Compound; Space group; Case; Method; Remark; Result
a-InGaZnO4 (low density, 5.24 g/cc); -; Ga atom (bonded to 5 O at 1.86 to 2.09 Å), quenched sample no. 3, free of defects; r²SCAN with semicore states; "such values missed their lab check; a learned potential made the glass"; ⁷¹Ga NMR quadrupolar coupling parameter C_Q -11.1 MHz
S vacancy with added 2 F near the interface of amorphous SiO2 on monolayer MoS2; -; located in the single layer of MoS2, 1.5 Å off interface #1; HSE06+D3(BJ); "one site in one model; the defect moves or rebonds away from this site; includes a wider rearrangement of the stack; not checked against measurements"; binding energy (positive if bound) relative to 2 separate atoms of interstitial F 0.3 Å into the amorphous SiO2 (Fermi level at mid-gap of monolayer MoS2) 1.58 eV
single Sb atom on freestanding pristine monolayer SnS2 in the 1T phase; -; activated state for permeation through the membrane; r²SCAN+rVV10; -; "absolute out-of-plane displacement from the sheet mid-plane 0.02 Å; Bader partial charge of antimony 0.61 e; r_min(Sb–Sn) 2.76 Å; ΔE_def(sheet) 4.35 eV"
*Ru(C2H5) + *O → *Ru(CH3CH) + *OH on Ru(10-11); -; -; harmonic transition-state theory on r²SCAN+rVV10//rev-vdW-DF2; "the same calculation in rev-vdW-DF2 missed its lab check on barriers; the barrier may be too low, as DFT didn't follow the whole path"; "log10 of the forward rate constant in site⁻¹ s⁻¹ at 200 °C and unit coverages -2.2; log10 of the forward rate constant in site⁻¹ s⁻¹ at 300 °C and unit coverages 0.4; log10 of the forward rate constant in site⁻¹ s⁻¹ at 400 °C and unit coverages 2.2; log10 of the reverse rate constant in s⁻¹ at 300 °C, per site at unit coverages 3.5"
clean monoclinic HfO2(-111) surface; -; "C atom (in C5HF6O2; bonded to 3 F and C; C-F 1.32 to 1.38 Å, C-C 1.53 Å) of reacted hexafluoroacetylacetone (enol) (split into C5HF6O2 (on Hf) and H (on O)), surface coverage 0.76 nm⁻²"; r²SCAN on r²SCAN+rVV10 geometries; other products may be lower; ground-state QTAIM charge of C 1.80 e
MoHBr3 adsorbed on the Mo(110) surface; -; -; optB88-vdW//rev-vdW-DF2; "the same calculation in rev-vdW-DF2 missed its lab check; some starts fell apart, so it may be short-lived"; formation energy, ΔE_form, using solid Mo, HBr gas and H2 gas as references -5.98 eV
ZrAuGa; P-6m2, hexagonal; r²SCAN geometry; PBEsol + Boltzmann transport with a constant mean free path; not checked against measurements; "orbital contribution to the transverse MR ratio (3-axis avg., B·λ = 100 T·nm) 0.68 %; orbital contribution to the transverse MR ratio (3-axis avg., B·λ = 1000 T·nm) 38 %; longitudinal orbital magnetoresistance Δρ/ρ at Bℓ = 100 T nm, averaged over three axes 0.27 %; longitudinal orbital magnetoresistance Δρ/ρ at Bℓ = 1000 T nm, averaged over three axes 11 %"
Al3Ti; I4/mmm; randomly placed interstitial O atoms, D022 structure, 3.1 per 100 lattice sites, atoms at rest, averaged over directions; r²SCAN + Kubo-Greenwood on PBEsol geometries; not checked against measurements; "residual electrical resistivity 57.4 micro-ohm cm; concentration-normalised residual resistivity of the defects 18 μΩ cm per % of sites"